DFT results

Rb2NaAgTi2O6 (C2) by HSE03 → calculated band gap 3.7 eV